HSE06 run on stannite-type Cu₂HgGeS₄, Pb at the Hg position (Pb(Hg)), site fraction 1/4 (remark: doubtful: it includes the strain energy of another functional's geometry) finished: ΔE_sub = 0.2 eV
r²SCAN0 run on GeS₂ in I4̄2d, No. 122 finished: calculated largest gap near EF = 4.620 eV, calculated electronic gap between occupied and empty levels = 4.620 eV [experiment: GeS2 (phase not stated): band gap = 3.4 eV]
LDA run on hafnium nitride Hf₃N in P6₃22, No. 182 (remark: doubtful: it includes the strain energy of another functional's geometry) finished: formation energy = -1.1 eV/atom
PBEsol run on BaMn₂As₂O in P4/mmm, No. 123, neutral As antisite on the Mn site (As(Mn)), 24 atoms per supercell finished: mean outward displacement of first-shell atoms from the defect site = 0.103 Å, maximum change in position of a host atom = 0.103 Å
evGW0@r²SCAN run on TeSe₂ in C2/m, No. 12, 2D sheet, 3L finished: calculated smallest direct gap = 1.861 eV
PBEsol run on Ti2MnIr2CoAl2 in P-4m2 finished: average DOS within approximately ±0.4 eV of the Fermi level = 0.504 states/eV per atom, spin polarisation near the Fermi level = 19.63 %, maximum spin magnetic moment on a single atom = 0.296 μB
HSE06 run on MgRh2Ni in I-4m2, (100) surface, 3.7 Å film (remark: doubtful: it includes the strain energy of another functional's geometry) finished: E_surf = 1.7 J/m2
DD-r²SCANH run on Ti3Pt3GeSi2 in Imm2, V substituting for Ti (site 1 of 2), 1 in 12 (remark: doubtful) finished: calculated largest gap near EF = 0.464 eV